Computed values

HSE06 run on O vacancy near the amorphous ZrO2/amorphous Al2O3 interface, distance to interface 1 = 5.7 Å, in a-ZrO2, Zr coordination number 3 (remark: one site in one model; this method missed its lab check) finished: isotropic Zr-91 hyperfine coupling of the atom with the most spin (charge state +1) = -66.2 MHz
transition-state theory on optB88-vdW//r2SCAN+rVV10 run on amorphous TiO2 surface bearing 4.1 OH groups per nm², reaction O-[C6H11]* + Ru(EtCp)2 → O-Ru(EtCp)* + [C6H11]EtCp (Ru(EtCp)2 = bis(ethylcyclopentadienyl)ruthenium) at a full inhibitor layer of 3-hexyne (bound by hexyne + H* → C6H11*; 2.7 per nm²), less one molecule per cell,, 1.46 nm² supercell, gas pressure 10 Pa (remark: not checked against measurements; an unconfirmed saddle; one patch of a glass that a learned potential made; with estimated vibrations) finished: log10 of the rate constant of the reaction from the adsorbed state in s⁻¹ (250 °C) = -7.9
r2SCAN run on amorphous In-Ga-Zn-O (In:Ga:Zn = 1:1:2), In atom (bonded to 5 O; 2.89 Å from the defect) at interstitial H (charge -1; as H on metal; nearest metals In at 1.8 Å, In at 2.0 Å, In at 2.9 Å, Zn at 3.0 Å and Zn at 3.0 Å) (remark: such values missed their lab check, which had only other elements; a learned potential made the glass; usually not the lowest form at this charge; includes a lasting rearrangement of the glass) finished: quadrupole coupling C_Q of ¹¹⁵In = -138 MHz, field-gradient asymmetry η = 0.74
r2SCAN-D4//ωB97X-D3(BJ) run on reaction ZnFI(g) + e⁻ → ZnI⁺(g) + F⁻(g) + e⁻ (remark: not checked against measurements) finished: thermochemical threshold energy at 0 K = 10.26 eV
ωB97M-V//r2SCAN+rVV10 run on AlMe3 adsorbed on bare bixbyite Y2O3(111), adsorbed without dissociation, 0.52/nm² (remark: not checked against measurements) finished: adsorption energy (against half a free Al2Me6 molecule) = -2.47 eV
r2SCAN with HSE06 band edges run on yttrium aluminum garnet (Al5Y3O12), As substituting for Y, at the chemical-potential limit giving the lowest formation energy, Δμ(As) = 0 eV, Δμ(Y) = -6.7 eV (elemental references) (remark: not checked against measurements) finished: formation energy with Fermi level at valence band top (charge +2) = -1.15 eV, formation energy with Fermi level at valence band top (charge +1) = 0.34 eV, formation energy with Fermi level at valence band top (charge 0) = 2.00 eV, formation energy with Fermi level in mid gap = 2.00 eV
HSE06 ΔSCF on r2SCAN+rVV10 geometries run on surface of dried amorphous SiO2, with exposed Si atoms under strain and 1.4 free OH per square nanometre, C atom (bonded to 2 H, C and N; one of 3 alike) of intact adsorbed NEt3, coverage 0.69 × 10¹⁴ cm⁻² (remark: not checked against measurements; one small patch, and a learned potential made the glass; the surface is metastable, as it has a lower form) finished: core-level C 1s binding-energy shift (relative to C bonded to 2 H, N and C in gaseous NEt3) = 1.07 eV
LAK on r2SCAN geometries run on a-In-Ga-O (cation ratio In:Ga = 1:2), O atom (bonded to 2 In and 1 Ga; 3.96 Å from the defect) at an O vacancy (charge +2; the missing O was bonded to 2 In and 1 Ga; nearest metals Ga at 2.1 Å, In at 2.4 Å, In at 2.7 Å, Ga at 3.0 Å and Ga at 3.4 Å) (remark: such values missed their lab check; a learned potential made the glass) finished: quadrupole coupling C_Q of ¹⁷O = 3.43 MHz